{"formula": "Co2Al5", "sg": "P63/mmc", "case": "Mn substituting for Al (next to 6 Al and 6 Co), 1 in 20", "xc": "DFT-PBEsol", "electronic DOS in a window of about ±0.4 eV centered on the Fermi energy [states/eV per atom]": 0.352, "DOS spin polarization near EF [%]": 3.12, "net spin magnetization integrated over the cell [μB]": 3.226, "maximum local spin moment [μB]": 2.531}
{"formula": "Sr2RuZnO6", "sg": "C2/m, no. 12", "case": "potassium substituting for strontium, substituted fraction x = 1/8", "xc": "DFT (r2SCAN)", "remark": "doubtful: two programs disagree under PBEsol", "electronic DOS in a window of about ±0.4 eV centered on the Fermi energy [states/eV per atom]": 0.333, "DOS spin polarization near EF [%]": 94.85, "net spin magnetization integrated over the cell [μB]": 7}
{"formula": "Si5C3", "sg": "P3m1, no. 156", "case": "neutral carbon interstitial, 32 atoms per supercell", "xc": "GFN1-xTB (tight binding)", "electronic DOS in a window of about ±0.4 eV centered on the Fermi energy [states/eV per atom]": 0.176}
{"formula": "β-Cr2N", "xc": "optB88-vdW", "electronic DOS in a window of about ±0.4 eV centered on the Fermi energy [states/eV per atom]": 1.038}